DFT results

compound, symmetry, system, theory, electronic density of states near the Fermi level (within about 0.4 eV) [states/eV per atom]
Y2BiTe, R-3m, "S substituting for Te, 1 in 7", r2SCAN+rVV10, 0.371
Sr4Zn3Ga, Pmm2, "neutral Zn vacancy (site 3 of 3), 32-atom cell", BEEF-vdW, 0.836